DFT results

When a Li_i center in monoclinic HfO2 (spin-polarized, total moment 1 μB at charge state 0 and 0 μB at charge state -1) is calculated with hybrid DFT (HSE06) (remark: one charge is never the lowest (negative U); such energies were too low in their lab check), the vertical photoionization energy for electron emission from charge state -1 is 1.18 eV.
We ran r²SCAN+rVV10 on Au_2 adsorbed on F-covered α-cristobalite SiO2(101) (4.9 F/nm²) (best structure from the search, no reaction with the substrate) (remark: this method missed its lab check) and found that its island binding energy per atom with respect to well-separated adatoms (> 0 if bound) is 1.24 eV, its reaction energy for cluster(N) → cluster(N−1) + isolated adatom, all adsorbed is 2.47 eV, its E/atom above the bulk metal is 2.23 eV and its cohesive energy per atom of the adsorbed cluster, including its bonding to the surface, vs. free atoms (positive = bound) is 1.59 eV.
We ran scalar-relativistic PBE0 on an isolated neutral C–S atom pair (lowest-lying state found, classical elastic scattering, repulsive part of the interaction, vs. relative kinetic energy) (remark: not checked against measurements; the basis may hold a barely bound electron too tightly) and found that its diffusion cross section at 3000 eV is 0.153 Å².
When an isolated neutral In–W atom pair (lowest-lying electronic state obtained) is calculated with scalar-relativistic r²SCAN, the energy of the highest occupied orbital at an internuclear distance of 2.6 Å is -4.06 eV.
We ran PBEsol ΔSCF on r²SCAN+rVV10 geometries on a Zn atom (in C2H5Zn; bonded to C, and to 3 Ir of the surface) of reacted ZnEt2 (split into C2H5Zn (on Ir) and C2H5 (on Ir)) on p(2×2)-O/Ir(111) (0.25 ML, fcc hollow) (surface coverage 0.98 nm⁻²) (remark: not checked against measurements; other products may be lower) and found that its core-level Zn 2p3/2 binding-energy shift (relative to Zn bonded to 2 C in gaseous ZnEt2, after adding the adsorbate-free surface's work function) is -1.73 eV.
We ran PBE0-D3(BJ)//ωB97X-D3(BJ) on gaseous AsH2 (name: arsenic dihydride) (remark: not checked against measurements) and found that its vertical ionization energy is 9.49 eV, its VEA is 1.15 eV, its adiabatic electron affinity EA_ad is 1.17 eV and its vertical detachment energy of the anion is 1.15 eV.
We ran transition-state theory on r²SCAN+rVV10 on aniline adsorbed on β-Si3N4(0001) with 6.0 Cl and 6.0 NH per nm² (1.50 nm² cell, gas at 10 Pa) (remark: not checked against measurements) and found that its log10 of the fractional coverage of physisorbed or chemisorbed intact molecules in equilibrium with the gas at 250 °C, not counting reactions is -9.1.
When Si-Si oxidation in Si(SiH3)(OH)2-SiH3 (Si cluster model) by aqueous H2O2 + HCl (microsolvated by 3 additional waters, 1 M etchant with its components preassociated, oxidation via a stepwise route) is calculated with r²SCAN-D4/SMD//B3LYP-D4 (remark: this method missed its lab check), the ΔGRC relative to isolated reactants (T = 25 °C) is 5.8 kJ mol⁻¹, the ΔG of the adduct intermediate with respect to the separate reactants at 25 °C is 51.8 kJ mol⁻¹, the ΔG(TS2) vs. separated reactants (Si–O formation, Si–Si and O–O scission, H transfer, 25 °C) is 42.9 kJ mol⁻¹ and the Gibbs free energy of the product complex relative to the separated reactants at 25 °C is -533.7 kJ mol⁻¹.
When the reaction MoF6 → MoF5* + F* at a full inhibitor layer of 3-hexyne (bound by hexyne → C6H9* + ½ H2; 2.8 per nm²) on clean (100) surface of TiN (1.78 nm² of surface per supercell) is calculated with rev-vdW-DF2//r²SCAN+rVV10 (remark: not checked against measurements; its electronic state is in doubt), the reaction energy from the separated reactants to the adsorbed products is -2.84 eV.
When gaseous GaEt2 (name: diethylgallium) is calculated with r²SCAN-D4//ωB97X-D3(BJ) (remark: not checked against measurements), the vertical ionization energy is 6.84 eV, the adiabatic IE is 5.85 eV, the VEA is 0.57 eV, the adiabatic electron affinity EA_ad is 0.96 eV and the vertical detachment energy of the anion is 1.20 eV.
We ran detailed balance with unit sticking on optB88-vdW//rev-vdW-DF2 on O2 adsorbed on the W (110) facet (remark: the same calculation in rev-vdW-DF2 missed its lab check on binding energies; some starts fell apart, so it may be short-lived) and found that its log₁₀ of the desorption rate coefficient in s⁻¹ at 200 °C is -1.2, its log₁₀ of the desorption rate coefficient in s⁻¹ at 300 °C is 1.7 and its log₁₀ of the desorption rate coefficient in s⁻¹ at 400 °C is 3.7.
We ran HSE06 on r²SCAN geometries on Ti on Al's site at the intrinsic stacking fault on (111) in AlAs (space group F-43m) (charge +1) (remark: not checked against measurements) and found that its dopant segregation energy at the site closest to the fault plane, taken from the side of the polar fault with the lower dopant energy, negative values meaning segregation is favored is -0.017 eV.
When P42/nmc-phase ZrO2 with 12.5% Ce on the cation sublattice, dopants filling neighbouring cation planes one by one, the planes normal to the c axis of the polar phase (Zr28Ce4O64 periodic cell, no epitaxial constraint, relaxed lattice) is calculated with r²SCAN+rVV10 (remark: not checked against measurements), the Hill bulk modulus, BH is 188 GPa and the shear modulus (Voigt–Reuss–Hill average) is 73 GPa.
When the bond scission of adsorbed CCHCH2CCCH2CH2CO that gives CCHCHCCCH2CH2CO* and H* on ruthenium (0001) is calculated with rev-vdW-DF2 (remark: not checked against measurements), the reaction energy with each species adsorbed separately is -0.21 eV.
When loss of one H atom from adsorbed CHNH to the surface, forming CNH* and H*, on Si-terminated TiSi2 (C54) (111) is calculated with r²SCAN+rVV10//rev-vdW-DF2 (remark: the same calculation in rev-vdW-DF2 missed its lab check), the activation barrier relative to the adsorbed reactant is 1.61 eV.
When the gas-phase dissociative ionization e⁻ + WBr6 → WBr5 + Br⁺ + 2 e⁻ is calculated with ωB97M-V//ωB97X-D3(BJ) (remark: not checked against measurements; far from the other functionals; includes a large, rough spin-orbit shift), the thermochemical threshold at 0 K is 12.67 eV.
We ran TASK on r²SCAN+rVV10 geometries on a wurtzite Al0.67Sc0.33N(0001) capacitor with short-circuited Al(111) electrodes (8 cation planes thick, ordered alloy with zigzag chains of the rarer cation, fcc Al strained to fit the film, abrupt single-domain model, with 1/3 N added for each outermost cation at its top interface, polarized toward the top interface) (remark: not checked against measurements; an electrode reconstructed) and found that its E⊥ in the film (normal to the film plane, negative if opposing P) is 0.1 MV/cm.
When the fcc Cu Σ13 (510)[001] symmetric tilt grain boundary containing Ru (one solute per 0.98 nm² of boundary area) is calculated with DFT-PBEsol (remark: only its sign in r2SCAN was checked against measurements), the ΔW_sep per solute atom (Rice-Wang), solute at the most stable site of either fracture surface, negative for embrittlement is 0.15 eV.
When an O atom (bonded to 4 Zn; 3.09 Å from the defect) at an O vacancy holding one H (charge -1; as H on metal; the missing O was bonded to 4 Zn; nearest metals Zn at 1.3 Å, Zn at 1.7 Å, Zn at 1.7 Å, Zn at 2.8 Å and In at 3.3 Å) in indium zinc oxide (amorphous, 1 In per 3 Zn) is calculated with LAK on r²SCAN geometries (remark: such values missed their lab check; a learned potential made the glass; it may ionize in a larger cell; metals trap two of the electrons, and in HSE06 such forms are almost never as stable as charge +1; includes a lasting rearrangement of the glass), the ¹⁷O NMR quadrupolar coupling parameter C_Q is 1.91 MHz.
When the gas-phase ion-pair formation e⁻ + AsCl2(SMe) → AsCl2⁺ + SMe⁻ + e⁻ is calculated with B2GP-PLYP-D3(BJ)//ωB97X-D3(BJ) (remark: not checked against measurements), the thermochemical threshold at 0 K is 9.36 eV.
When a B_Mg center in rock-salt MgO (most stable geometry for each charge state) is calculated with hybrid DFT (HSE06) (remark: not checked against measurements), the ΔEf (q = +1, EF = E_VBM) at a hydrostatic volume change ΔV/V0 = -1.5% is 51 meV, the ΔEf (q = +1, EF = E_VBM) at a hydrostatic volume change ΔV/V0 = +1.5% is -58 meV, the strain-induced change in formation energy of the defect in charge state +1 with the Fermi level at the valence band maximum, most favourable orientation, (001) biaxial strain of -2% is 111 meV, the strain-induced change in formation energy of the defect in charge state +1 with the Fermi level at the valence band maximum, most favourable orientation, (001) biaxial strain of +2% is -113 meV, the formation energy at -1% strain under [110] uniaxial stress relative to the unstrained crystal, charge state +1, energetically most favourable orientation, Fermi level at the valence band maximum is 31 meV and the formation energy at +1% strain under [110] uniaxial stress relative to the unstrained crystal, charge state +1, energetically most favourable orientation, Fermi level at the valence band maximum is -4 meV.
When the gas-phase ion-pair formation e⁻ + Cu(CO)3 → Cu(CO)2⁻ + CO⁺ + e⁻ is calculated with r²SCAN-D4//ωB97X-D3(BJ) (remark: not checked against measurements), the thermochemical threshold at 0 K is 13.89 eV.
When the reaction Zn* + 2 F* → Zn vacancy + ZnF2(g) at a top Zn atom (originally bonded to 4 F and 1 O) on fluorinated wurtzite ZnO (10-10) surface with an F coverage of 11.9 nm⁻² (periodic surface cell, 1.34 nm² in area) is calculated with r²SCAN+rVV10 (remark: not checked against measurements; the surface is metastable, as it has a lower form), the etch product desorption energy is 2.76 eV.
We ran DFT (r2SCAN) on a Zr_Sc center in cubic Sc2O3 (space group #206) (Wyckoff 8a site, 6-fold coordinated by O, mean neighbour distance 2.12 Å) and found that its nearest-neighbour Zr–O distance, charge state 0 is 2.16 Å, its off-centre displacement of the Zr atom at charge 0 is 0.00 Å, its nearest-neighbour Zr–O distance, charge state -1 is 2.09 Å and its off-centre displacement of the Zr atom at charge -1 is 0.30 Å.